[r²SCAN] trigonal V₂Nb₃CN₄ (P3m1) (remark: doubtful: it includes the strain energy of another functional's geometry): ΔEf = -1.1 eV per atom